Calculated properties

LDA run on B1-phase AlN with Gd occupying 16.7% of cation sites, stress-free, one quasi-random Al40Gd8N48 cell (remark: the same calculation in r2SCAN+rVV10 missed its lab check) finished: total energy relative to the wurtzite structure = 319.0 meV per formula unit